{"compound": "YLaSi2O7", "space_group": "C2, monoclinic", "system": "cell parameters taken from YLuSi2O7", "method": "GGA-PBEsol", "average electron effective mass [m_e]": 0.57}
{"compound": "PbMgS2", "space_group": "R-3m", "method": "LDA", "average electron effective mass [m_e]": 0.30}
{"compound": "Li6NbAsO8", "space_group": "P2, monoclinic", "system": "+3% strain along [010], no Poisson relaxation", "method": "GGA-PBEsol", "average electron effective mass [m_e]": 1.41}
{"compound": "ordered W0.5Mo0.5Te2", "space_group": "P-6m2, hexagonal", "system": "P = 1.5 GPa", "method": "r2SCAN+rVV10", "average electron effective mass [m_e]": 0.45}
{"compound": "YInO3", "space_group": "R32, rhombohedral", "method": "GGA-PBEsol", "average electron effective mass [m_e]": 0.31}
{"compound": "Li4TeSeO8", "space_group": "Amm2", "system": "+3% biaxial strain in the (001) plane, other dimensions held", "method": "SCAN", "average electron effective mass [m_e]": 0.73}
{"compound": "NaGaTe2", "space_group": "I4/mcm, tetragonal", "system": "cell parameters taken from NaInTe2", "method": "GGA-PBEsol", "remark": "doubtful: the gap is so narrow that the bands may be inverted", "average electron effective mass [m_e]": 0.24}
{"compound": "Al4N3P", "space_group": "Pm, monoclinic", "method": "LDA", "average electron effective mass [m_e]": 0.25}
{"compound": "PbSnO3", "space_group": "P4mm, tetragonal", "system": "cell parameters taken from PbTiO3", "method": "LDA", "average electron effective mass [m_e]": 0.32}
{"compound": "HfZr3O8", "space_group": "P-4m2", "system": "-1.6% biaxial strain in the (001) plane", "method": "GGA-PBE", "average electron effective mass [m_e]": 0.93}
{"compound": "MgCd2ZnO4", "space_group": "Pm, monoclinic", "method": "GGA-PBEsol", "average electron effective mass [m_e]": 0.14}
{"compound": "MgCaO2", "space_group": "R-3m, rhombohedral", "system": "-1% biaxial strain parallel to (11-20)", "method": "GGA-PBEsol", "remark": "doubtful", "average electron effective mass [m_e]": 0.68}
{"compound": "K2MgZnH6", "space_group": "Fm-3m, cubic", "method": "GGA-PBEsol", "remark": "doubtful: the gap is so narrow that the bands may be inverted", "average electron effective mass [m_e]": 0.28}
{"compound": "ordered Sn0.5Si0.5O2", "space_group": "P2, monoclinic", "system": "P = 3 GPa", "method": "LDA", "average electron effective mass [m_e]": 0.36}
{"compound": "TaNbO5", "space_group": "Pmm2, orthorhombic", "method": "GGA-PBE", "average electron effective mass [m_e]": 0.72}
{"compound": "LiMnPO4", "space_group": "Pnma", "system": "+1.2% biaxial strain in the (001) plane", "method": "GGA-PBE", "remark": "doubtful", "average electron effective mass [m_e]": 2.69}
{"compound": "V2MoO8", "system": "sheet, -0.5% uniaxial strain along a shortest lattice vector", "method": "GGA-PBEsol", "average electron effective mass [m_e]": 0.91}
{"compound": "ordered InP0.25As0.75", "space_group": "I-42m, tetragonal", "method": "r²SCAN", "average electron effective mass [m_e]": 0.02}
{"compound": "Pb2TiSnO6", "space_group": "Amm2", "method": "PBEsol+U", "average electron effective mass [m_e]": 0.41}
{"compound": "ordered GeS0.5Se0.5", "space_group": "Pmn21, orthorhombic", "method": "LDA", "average electron effective mass [m_e]": 0.24}
{"compound": "4H-SiC", "space_group": "P63mc", "system": "-2.4% biaxial strain in the (0001) plane, other dimensions held", "method": "GGA-PBEsol", "average electron effective mass [m_e]": 0.34, "expt.": "unstrained SiC (4H, P63mc): electron mass = 0.36 m_e (300 K)"}
{"compound": "W4S3Se5", "space_group": "P3m1", "system": "-1% biaxial strain in the (0001) plane", "method": "LDA", "remark": "doubtful", "average electron effective mass [m_e]": 0.51}
{"compound": "w-BN", "space_group": "P63mc", "system": "+1.6% biaxial strain in the (11-20) plane", "method": "GFN1-xTB (tight binding)", "average electron effective mass [m_e]": 1.27}
{"compound": "In5Cl9", "space_group": "R-3c, rhombohedral", "system": "-1.2% biaxial strain parallel to (0001)", "method": "LAK", "average electron effective mass [m_e]": 0.76}